Calculated properties

Calculations on a complex of an O vacancy defect and an O vacancy defect in α-tin monoxide (space group P4/nmm, no. 129) (charge +2, atom: Sn with 2 O at 2.18 to 2.20 Å, 2.1 Å from the defect) with r2SCAN ΔSCF (remark: such values missed their lab check, which had only other elements) yield a Sn 3d BE shift due to initial-state effects, relative to the perfect lattice of 0.24 eV.
With LAK on r2SCAN geometries, we obtain for an O atom (bonded to 1 In and 3 Zn; 2.70 Å from the defect) at interstitial H (charge -1; as H on metal; nearest metals Ga at 1.7 Å, Zn at 1.8 Å, Ga at 2.9 Å, Zn at 2.9 Å and Ga at 3.2 Å) in amorphous InGaZnO4 (remark: such values missed their lab check; a learned potential made the glass; usually not the lowest form at this charge) a ¹⁷O quadrupole coupling C_Q (eQV_zz/h) of 1.93 MHz.
With harmonic transition-state theory on rev-vdW-DF2, we obtain for SiH3OC(CH3)(CHC(CH3)(O))* → acac* + SiH3* on the Si-terminated PtSi(011) surface (b < a < c) (acac: acetylacetonate) (remark: this method missed its lab check on barriers; a lower, chelated state may have been missed; the saddle is mainly another motion than the bond's breaking) a log10(kf/s⁻¹) at 200 °C of 1.0, a log10(kf/s⁻¹) at 300 °C of 3.1 and a log10(kf/s⁻¹) at 400 °C of 4.6.
Calculations on aqueous H2P2O7²⁻ (singlet, protonated at phosphoryl O ×2; ligand, in any protonation state: pyrophosphate) with ωB97M-V/SMD//B3LYP-D4 with 12 explicit outer waters yield a mean total intrinsic atomic orbital (IAO) charge of the outer-shell waters of -0.43 e.